[r2SCAN] Y4Ag3Au [P4/mmm, No. 123], (1 0 4) facet, Y4Ag3Au-terminated, with Y4Ag3Au beneath: work function φ = 3.34 eV
[r2SCAN] La6Co13Sn [I4/mcm, No. 140], (1 0 3) facet, Co-terminated, with Co, Co, Co, Co, La, Co, 2 Co, La, LaCo, Sn, LaCo, La, 2 Co, Co, La, Co, Co, Co, Co, Co, La and Co beneath: work function φ = 3.35 eV
[r2SCAN] Sc2PdAg [P4/mmm], (001) surface, ending in Ag over Sc: work function φ = 4.07 eV
[r2SCAN] Ba2Pd4In3Sn [P-4m2, No. 115], (0 0 1) facet, Ba-terminated, with In beneath: work function φ = 1.88 eV
[r2SCAN] MnCoGa [I4mm, No. 107], (1 1 0) facet, MnCoGa-terminated, with MnCoGa beneath: work function φ = 4.58 eV
[r²SCAN+rVV10] La6SiP4 [Cmcm], (001) surface, ending in LaSi over La: work function φ = 2.51 eV
[r2SCAN] η-Ti3NiAl2N, (1 0 0) facet, terminated by half a layer of Ti, with Ti beneath: work function φ = 3.17 eV
[r²SCAN+rVV10] Sr2Ag2SbP [P-6m2, No. 187], (0001) facet, terminated by half a layer of Sr, with AgP beneath: work function φ = 1.82 eV
[r2SCAN] Sc5GeSe5 [C2/m, No. 12], (2 0 -1) facet, Sc2Se3-terminated, with Sc3GeSe2 beneath: work function φ = 3.81 eV
[r2SCAN] TaMnGe [P-62m, No. 189], (11-21) facet, terminated by 2 Ge, with 2 Ta beneath: work function φ = 4.51 eV
[r²SCAN+rVV10] Cu3TaTe3Se [R3m, No. 160], (0001) facet, Ta-terminated, with 3 Te beneath: work function φ = 4.12 eV
[r2SCAN] Na14LiBa14N6 [Fm-3m, No. 225], (1 0 0) facet, Ba-terminated, with N beneath: work function φ = 2.37 eV
[r2SCAN] Mg7In [I4/mmm], (001) surface, ending in 2 Mg over 2 Mg and 2 Mg: work function φ = 3.76 eV
[r2SCAN] Fe2MnGa [I4/mmm], (101) surface, ending in half a plane of Fe over Mn: work function φ = 3.79 eV
[r2SCAN] B2 ScCd [Pm-3m], (111) surface, ending in Sc over Cd: work function φ = 2.86 eV
[r2SCAN] TiNbO4 [Cm], (001) surface, ending in half a plane of Ti over O: work function φ = 3.74 eV